HCl/Si(111)-(2×2) (adatoms plus rest atoms) at 3.9 HCl nm⁻², from the clean surface, 1.53 nm² cell | r²SCAN+rVV10 (remark: a rebuilt layer, which a real surface needn't reach; from a provisional projection) | mean ICOHP of the intact back bonds to Si before the modification (surface Si bonded to 1 Cl of the added atoms): -5.18 eV | mean ICOHP of the intact back bonds to Si after the modification (surface Si bonded to 1 Cl of the added atoms): -5.53 eV
initially bare 4H-SiC(11-20), after adsorbing 7.5 HCl per nm², 1.07 nm² cell | r²SCAN+rVV10 (remark: from a provisional projection) | mean ICOHP of the intact back bonds to Si before the modification (surface C bonded to 1 H of the added atoms): -8.61 eV | mean ICOHP of the intact back bonds to Si after the modification (surface C bonded to 1 H of the added atoms): -7.41 eV
rearranged bare-surface C54-TiSi2(001) with 7.7 Br atoms per nm² adsorbed, 1.57 nm² cell | r²SCAN+rVV10 (remark: a rebuilt layer, which a real surface needn't reach; from a provisional projection) | mean ICOHP of the intact back bonds to Si before the modification (lifted surface Ti bonded to 4 Br of the added atoms): -2.27 eV | mean ICOHP of the intact back bonds to Si after the modification (lifted surface Ti bonded to 4 Br of the added atoms): -2.13 eV